We ran HSE06 + one-dimensional multiphonon theory on Ti-site vanadium in anatase (titania) (spin-polarized, total moment 1 μB at charge state +2 and 0 μB at charge state +1) (remark: the same atoms are lower as another defect; the host also self-traps holes; from an extrapolated curve; such values missed their lab check badly, and real capture can be far faster) and found that its hole capture cross section by direct multiphonon emission at 300 K for the defect in charge state +1 is 2.9e-16 cm², its hole capture cross section by direct multiphonon emission at 150 K for the defect in charge state +1 is 1.3e-16 cm², its hole capture cross section by direct multiphonon emission at 450 K for the defect in charge state +1 is 4.4e-16 cm², its hole trapping coefficient at 300 K via direct multiphonon emission, trap charge state +1 prior to capture is 2.8e-09 cm³/s and its Ea of the hole-capture cross-section σp(T) around 300 K (initial charge state q = +1) is 0.03 eV.
When a surface O atom (bonded to 2 Hf, and to Mo of the adsorbate; accepting an H bond from O; 0.3 Å below the adsorbate-free surface's top heavy atom) beside the adsorbed product of the step N-H* + MoO2Cl2 → N-MoO2Cl* + HCl on aminated monoclinic HfO2(001) (bridging NH2: 3.8 nm⁻², bridging OH: 3.8 nm⁻²) (0.95 nm⁻² coverage) is calculated with HSE06 ΔSCF on r²SCAN+rVV10 geometries (remark: its lab check passed, but had no case like this; the surface is metastable, as it has a lower form; the product may have lower forms), the O 1s core-level binding energy (CLBE, from the surface's pre-adsorption vacuum level, aligned to one measured peak) is 534.85 eV and the O 1s relative binding energy (substrate line set to zero) is 0.16 eV.
When the reaction Al* + 3 F* + 3 CH3COOH(g) → Al vacancy + Al(CH3COO)3(g) + 3 HF(g) at a top Al atom (originally bonded to 6 F) on α-AlF3(01-12) at its sixfold site (1.92 nm² cell) is calculated with r²SCAN+rVV10 (remark: this method missed its lab check on which materials etch), the overall ΔE per removed atom is 5.32 eV.
We ran DFT (r2SCAN) on Mg at the Σ3(111)[1-10] coherent twin boundary in fcc Rh (on Rh sites, solute coverage 1.33 atoms/nm²) and found that its d_min(Mg-Rh) is 2.69 Å, its Bader charge on the magnesium solute is 1.62 e and its expansion normal to the boundary relative to the clean boundary is 0.01 Å.
When the aqueous cleavage of the Si-N bond of SiH(OH)2-NHSiH3 (a cluster model of silicon nitride) by HF2⁻ with NH4⁺ (3 further explicit waters, etchant at 1 mol/L, its parts already together, an alternative to the lowest path found, associative path) is calculated with ωB97M-V/C-PCM//B3LYP-D4 (remark: this method missed its lab check; ωB97M-V's Si-N barriers are far below those from measured etch rates), the ΔG‡ at 25 °C (maximum rise in G from the reactants or any prior minimum) is 61.8 kJ/mol.
When the reaction Al(CH3CH(CH2)CH3)2(dmap)* → Al(CH3CH(CH2)CH3)(dmap)* + CH3CH(CH2)CH3* on Al-terminated Ni2Al3(10-11) (dmap: 1-dimethylamino-2-propoxide) is calculated with r²SCAN+rVV10//rev-vdW-DF2 (remark: this method puts whole depositions too far uphill), the reaction energy E_rxn, non-interacting separate adsorbates is -0.80 eV.
We ran ωB97X-V on the gas-phase silylation TS for NiCl2 + SiHCl3 → Ni(SiCl3)Cl + HCl (along the singlet reaction coordinate) and found that its Ni-Cl distance (breaking bond) is 2.08 Å, its Ni–Cl Mayer BO (bond being broken) is 0.88, its H-Si distance (breaking bond) is 2.48 Å, its H–Si Mayer BO (bond being broken) is 0.07, its length of the developing nickel–silicon bond is 2.24 Å and its Mayer bond index for the forming Ni-Si bond is 0.75.
We ran rev-vdW-DF2 on H adatom on Al/Rh-terminated RhAl(110) with 5.9 AlCl per nm² preadsorbed (cell cross-section 1.01 nm^2) and found that its q_ads (Bader) is -0.31 e, its ΔWF on adsorption is -0.08 eV and its highest adsorbate normal-mode frequency (harmonic approximation) is 1052 cm^-1.